Formula; Space group; System; Functional; Remark; Result
molybdenite (molybdenum disulfide); P63/mmc; aluminum in an interstitial position (Al_i); r2SCAN+rVV10; "the spin is unsure; a lower state may be missing"; "number of unpaired electrons in the +3 charge state 0.0; number of unpaired electrons in the +2 charge state 1; number of unpaired electrons in the +1 charge state 0.0; m_loc(Al), q = +2, PAW-sphere projection 0.10 μB"
4H-silicon carbide; -; scandium atom occupying a carbon lattice site (Sc_C), site 2b, first coordination shell 4 × Si, average site–Si distance 1.88 Å; r2SCAN meta-GGA; the spin is unsure; "number of unpaired electrons in the +3 charge state 2; number of unpaired electrons in the +2 charge state 1; number of unpaired electrons in the +1 charge state 0.0; number of unpaired electrons in the 0 charge state 1; m_loc(Sc), q = +3, PAW-sphere projection 0.65 μB; m_loc(Sc), q = +2, PAW-sphere projection 0.30 μB"
CuAu-ordered GaAlAs2; P-4m2; Pb on Ga's site, an ordered alloy; r2SCAN meta-GGA; -; "number of unpaired electrons in the +1 charge state 0.0; number of unpaired electrons in the 0 charge state 1; number of unpaired electrons in the -1 charge state 0.0; m_loc(Pb), q = 0, PAW-sphere projection 0.09 μB"
tetragonal tin monoxide; -; copper atom occupying a tin lattice site (Cu_Sn); r2SCAN+rVV10; -; number of unpaired electrons in the 0 charge state 1
InAl7N8; Cm; Hf on In's site, an ordered alloy; r2SCAN meta-GGA; -; "number of unpaired electrons in the +1 charge state 0.0; number of unpaired electrons in the 0 charge state 1"
silicon; -; calcium substitutional (Ca_Si); r2SCAN meta-GGA; -; "number of unpaired electrons in the +2 charge state 0.0; number of unpaired electrons in the +1 charge state 1; number of unpaired electrons in the 0 charge state 0.0; number of unpaired electrons in the -1 charge state 1; number of unpaired electrons in the -2 charge state 0.0; m_loc(Ca), q = +1, PAW-sphere projection 0.06 μB"
sinoite (disilicon dinitride oxide); -; boron in an interstitial position (B_i); r2SCAN meta-GGA; "the spin is unsure; a lower state may be missing"; "number of unpaired electrons in the -3 charge state 0.0; m_loc(B), q = +2, PAW-sphere projection 0.45 μB; m_loc(B), q = 0, PAW-sphere projection 0.06 μB; m_loc(B), q = -2, PAW-sphere projection 0.22 μB"
anatase titanium dioxide; -; vanadium atom occupying a titanium lattice site; r2SCAN meta-GGA; -; "number of unpaired electrons in the +1 charge state 0.0; number of unpaired electrons in the 0 charge state 1; number of unpaired electrons in the -1 charge state 2; m_loc(V), q = 0, PAW-sphere projection 0.89 μB; m_loc(V), q = -1, PAW-sphere projection 1.62 μB"
HZO; P21; fluorine in an interstitial position (F_i), alloy with an ordered atomic arrangement; r2SCAN meta-GGA; "the spin is unsure; a lower state may be missing; the guest may have taken a host atom's site"; "number of unpaired electrons in the +3 charge state 0.0; number of unpaired electrons in the +2 charge state 1; number of unpaired electrons in the +1 charge state 0.0; m_loc(F), q = +2, PAW-sphere projection 0.00 μB"
2H-tungsten disulfide; P63/mmc; cobalt in an interstitial position (Co_i); r2SCAN+rVV10; a lower state may be missing; "number of unpaired electrons in the +1 charge state 2; number of unpaired electrons in the 0 charge state 1; number of unpaired electrons in the -1 charge state 0.0; m_loc(Co), q = +1, PAW-sphere projection 1.61 μB; m_loc(Co), q = 0, PAW-sphere projection 0.79 μB"
hexagonal lanthanum oxide; P-3m1; rhenium atom occupying a lanthanum lattice site (Re_La); r2SCAN meta-GGA; the spin is unsure; "number of unpaired electrons in the +4 charge state 0.0; number of unpaired electrons in the +3 charge state 1; number of unpaired electrons in the +2 charge state 2; number of unpaired electrons in the 0 charge state 2; number of unpaired electrons in the -1 charge state 3; number of unpaired electrons in the -2 charge state 2"
zircon (ZrSiO4); -; potassium in an interstitial position (K_i); r2SCAN meta-GGA; a lower state may be missing; "number of unpaired electrons in the +1 charge state 0.0; number of unpaired electrons in the 0 charge state 1; m_loc(K), q = 0, PAW-sphere projection 0.12 μB"